Simulation summary

gaseous [MnI2]2
functional: PBE0-D3(BJ)
remark: a ground state's spin is unsure
r_min(Mn–I), centre to ligand: 2.528 Å
d_max(Mn-I), center to ligand: 2.698 Å
IAO charge on the central Mn: 1.11 e
q(Mn) of the central atom from Bader analysis: 1.13 e
through-space distance between the two central atoms: 3.345 Å

the gas-phase dissociative electron attachment e⁻ + MoCpBr2 → MoBr2⁻ + Cp
functional: PBE0-D3(BJ)//ωB97X-D3(BJ)
remark: not checked against measurements
thermochemical onset at 0 K: 1.21 eV

C DB backed by three Si atoms near the 4H-SiC(11-20)/SiO2 interface, 0.8 Å into the 4H-SiC from interface 1, total charge 0, reaction: C• + H2 → C-H + H
functional: HSE06 + transition-state theory with a kT/h prefactor
remark: one path at one site in one model; this method missed its lab check
log10(kf/s⁻¹) with zero-point energy correction at 125 °C: 10.2
log10(kf/s⁻¹) with zero-point energy correction at 400 °C: 11.5
log10 kr (s⁻¹, ZPE-corrected, T = 125 °C): 7.8
log10 kr (s⁻¹, ZPE-corrected, T = 400 °C): 10.1

CH3N(C)CH2CH2N(C)CH3* → CH3N(C)CH2CH2N(C)CH2* + H* on Al/Co-terminated CoAl(110)
functional: RPBE//rev-vdW-DF2
remark: not checked against measurements
ΔE of reaction with adsorbates at infinite separation: 0.57 eV

gaseous TiO(OH)2, name: dihydroxooxotitanium
functional: ωB97M-V without VV10//ωB97X-D3(BJ)
dipole moment: 0.74 D

reaction IrF6(gas) + 4/5 Si2H6(gas) ⟶ IrSi(solid) + 3/5 SiHF3(gas) + 21/5 HF(gas)
functional: ωB97M(2) with measured sublimation enthalpies and rev-vdW-DF2's formation energy of the solid
remark: the same calculation in ωB97M-V missed its lab check
enthalpy of reaction at 298 K: -11.15 eV

Ru(0001), with a quarter layer of O in hcp hollows (2×2), F atom (bonded to W, and to Ru of the surface; one of 2 alike) of intact adsorbed WF6, coverage 0.99 per nm²
functional: PBEsol ΔSCF on r2SCAN+rVV10 geometries
remark: its lab check passed, but had no case like this; partly dissociated, with a bond stretched by over 18%; a bond of the surface opens
F 1s core-level binding energy relative to EF (calibrated against one experimental peak): 683.41 eV

SiH2Cl2 adsorbed on θ-TaN(0001), with a full layer of NH in the places of the next N, coverage 1.12 per nm², intact
functional: r2SCAN+rVV10
remark: an idealized termination
smallest interatomic distance between non-bonded adsorbate Cl and surface H atoms: 2.79 Å
largest change in Si-Cl bond length on adsorption: 0.004 Å
largest change in Si-H bond length on adsorption: 0.001 Å

L10 PdZn, r2SCAN-relaxed structure
functional: r2SCAN with spin–orbit coupling + Boltzmann transport with a constant mean free path
remark: not checked against measurements
transverse orbital magnetoresistance Δρ/ρ at Bλ = 100 T nm (averaged over three axes): 0.67 %
transverse orbital magnetoresistance Δρ/ρ at Bλ = 1000 T nm (averaged over three axes): 20 %
longitudinal orbital magnetoresistance Δρ/ρ at Bℓ = 100 T nm, averaged over three axes: 0.12 %
longitudinal orbital magnetoresistance Δρ/ρ at Bℓ = 1000 T nm, averaged over three axes: 2.8 %

gas-phase dissociative electron attachment e⁻ + GeHMeCl2 → GeHMeCl + Cl⁻
functional: PBE0-D3(BJ)//ωB97X-D3(BJ)
remark: not checked against measurements
thermochemical onset at 0 K: 0.62 eV

HCl adsorbed on bare zinc-blende ZnS(110), molecular adsorption, coverage 0.82 nm⁻²
functional: HSE06-D3//r2SCAN+rVV10
remark: the same calculation in r2SCAN+rVV10 missed its lab check
E_ads (negative for stable adsorption): -0.60 eV

a-InGaZnO (In:Ga:Zn = 1:1:4), O atom (bonded to 2 Ga and 1 Zn; 3.30 Å from the defect) at an O vacancy holding one H (charge +1; as H on metal; the missing O was bonded to 1 In, 1 Ga and 2 Zn; nearest metals Ga at 1.9 Å, Zn at 2.0 Å, In at 2.5 Å, Zn at 2.6 Å and Zn at 3.3 Å)
functional: r²SCAN
remark: not checked against measurements; a learned potential made the glass; without the cell's charged background, about 0.2 eV higher per unit of positive charge; with the core hole its sign may differ
initial-state chemical shift of the O 1s binding energy from its mean in the defect-free film: 0.21 eV
initial-state chemical shift of the O 1s XPS binding energy from the same atom's defect-free value: 0.12 eV

cubic Ta (space group Im-3m), under (112)[11-1] shear, all other stress components relaxed
functional: PBEsol
remark: the same calculation in r2SCAN missed its lab check; the functionals may not fail in the same way
τ_ideal (true shear stress, first peak): 14.8 GPa

bare C54-TiSi2(001), Al atom (in C2H6AlCl; bonded to 2 C and Cl, and to 2 Si and 2 Ti of the surface) of reacted AlMe2Cl (inserted into a surface bond), coverage 0.64 per nm²
functional: r2SCAN on r2SCAN+rVV10 geometries
remark: the thin slab distorts; the surface is metastable, as it has a lower form; other products may be lower
net Bader charge of the aluminum atom in the ground state: 2.13 e
Bader atomic charge q(Al) in the core-hole final state, hole charge counted: 1.34 e
ΔN_Bader of the adsorbate (core-hole state minus ground state, overestimates charge transfer): 1.41

the reaction CH3NH2* → CH2NH2* + H* on W(110)
functional: RPBE//rev-vdW-DF2
energy barrier for the surface reaction from the adsorbed initial state: 0.89 eV
apparent activation barrier, referenced to the gas-phase reactant: 0.13 eV

bare NiSi (010) substrate (Pnma axes, b < a, c), F atom (bonded to Si of the surface; one of 2 alike) of reacted XeF2 (split into Xe (on Ni) and 2 × F (on Si)), surface concentration Γ = 0.89 nm⁻²
functional: RPBE ΔSCF on r2SCAN+rVV10 geometries
remark: its lab check passed, but had no case like this; the thin slab distorts; the surface is metastable, as it has a lower form; other products may be lower
F 1s core-level binding energy relative to EF (calibrated against one experimental peak): 684.99 eV

gaseous Ru(PH3)⁺, quartet, cation of: (phosphine)ruthenium
functional: ωB97X-D3(BJ)
Hirshfeld charge q(Ru): 0.64 e
sum of Hirshfeld atomic charges over the phosphine ligand: 0.36 e
Ru Hirshfeld spin population: 2.93
Hirshfeld spin population on the PH₃ ligand: 0.07

Ruddlesden-Popper phase Sr3Ti2O7, (001) film clamped to the lattice of SrRuO3, space group I4/mmm, the ideal Ruddlesden-Popper cell's axes a ≤ b
functional: r2SCAN+rVV10
remark: this method missed its lab check; r2SCAN+rVV10 missed a lab check of how strain shifts anatase's soft mode
wavenumber of the soft transverse optical phonon polarised along a: 87 1/cm
soft-mode frequency (E ∥ b): 87 1/cm
soft-mode frequency along the c axis: 199 1/cm
ratio of the soft-mode dielectric strength to the ionic permittivity along a: 0.41
Δε_soft/ε_ion along b: 0.41
soft-mode fraction of the ionic dielectric constant along c: 0.30

the reaction SiH3Cl* → SiH3* + Cl* on Si-terminated TaSi2(10-12)
functional: rev-vdW-DF2
remark: it probably has a faster way to split
transition-state Si–Cl bond length for the bond being broken: 2.57 Å
imaginary frequency of the transition state (magnitude, rigid slab): 124 1/cm
net Bader charge of the adsorbate at the transition state: -0.92 e
ZPE correction to the forward barrier: -0.02 eV

ZnInGaO4 (space group R3m), interstitial K
functional: r2SCAN with HSE06 band edges
remark: a lower state may be missing
highest thermodynamically stable charge state: 1 e
lowest stable charge state: 0.00 e

α-Al2O3, Cr dopant on an Al site, net spin moment: 3 μB for charge 0, 4 μB for charge -1
functional: DD-r2SCAN
remark: such values missed their lab check
0 K emission peak width (FWHM) for capture of a CBM electron by the 0 charge state: 0.85 eV
photoluminescence linewidth at 0 K for recombination of a valence-band hole with the defect in charge state -1: 0.81 eV

zinc blende Al0.67Sc0.33N with B on 2.08% of the cation sites, stress-free, one quasi-random Al31Sc16BN48 cell
functional: r²SCAN
remark: not checked against measurements
energy difference from the wurtzite phase, E − E_wurtzite: 109.8 meV per formula unit

HfO2/SiO2 on Si0.75Ge0.25(001) pseudomorphically strained to Si, O atom (bonded to 2 Si at 1.65 to 1.66 Å with an angle of 139°; 2.6 Å from the defect's centre; 2.9 Å into the amorphous SiO2 from the Si0.75Ge0.25/SiO2 interface at the channel's upper face) at an O vacancy (charge 0; 2.2 Å into the amorphous SiO2 from the Si0.75Ge0.25/SiO2 interface at the channel's upper face) in a stack
functional: HSE06 ΔSCF
remark: atoms' shifts narrowly missed their lab check; one small model of the interface; the alloy is an ordered stand-in
O 1s BE shift vs. the same atom without the defect: -0.39 eV

2H-AlN, N self-interstitial, charge state -3
functional: r²SCAN
Bader charge on a single N atom at 2.8 Å from the defect centre: -2.40 e
N Bader charge (mean of 2 atoms, 3.4 Å from defect centre): -2.40 e
Bader charge on a single N atom at 3.5 Å from the defect centre: -2.41 e
N Bader charge (mean of 2 atoms, 3.8 Å from defect centre): -2.38 e